Simulation summary

Calculations on the reaction Zn-O-H* + TiCl4 → Zn-O-TiCl3* + HCl (next cycle's ligand exchange; following O-H* + ZnMe2 → O-ZnMe* + CH4 and then O-ZnMe* + H2O → O-Zn(OH)* + CH4; the grafted Zn is bonded to one O and one OH of the surface) on α-cristobalite SiO2(101) with 4.9 single silanols per nm² (1.63 nm² cell) with transition-state theory on rev-vdW-DF2//r2SCAN+rVV10 (remark: r2SCAN+rVV10 missed its lab check on barriers; other bonds change too; the products lie above the transition state) yield a log10 of the pseudo-first-order rate constant (s⁻¹) for reaction of a free site with the gas at 1 Torr and 300 °C of 4.4 and a log10 of the pseudo-first-order rate constant (s⁻¹) for reaction of a free site with the gas at 1 Torr and 400 °C of 3.9.

With transition-state theory on r2SCAN+rVV10, we obtain for the reaction SiH3Cl(g) → SiH2Cl* + H* (dissociative adsorption) at the two atoms of one dimer (bare Ge and bare Ge) on otherwise Cl-covered Ge(001)-2×1 (2.56 nm² cell) (remark: this method missed its lab check on barriers) a log10 of the gas-surface reaction rate in s⁻¹ per free site at a reactant gas pressure of 1 Torr and 300 °C of 1.9, a log10 of the gas-surface reaction rate in s⁻¹ per free site at a reactant gas pressure of 1 Torr and 400 °C of 1.9, a log10 of the gas-surface reaction rate in s⁻¹ per free site at a reactant gas pressure of 1 Torr and 500 °C of 1.9, a log10 of the rate constant in s⁻¹ from the adsorbed state at 300 °C of 7.8, a log10 of the rate constant in s⁻¹ from the adsorbed state at 400 °C of 8.5 and a log10 of the rate constant in s⁻¹ from the adsorbed state at 500 °C of 9.0.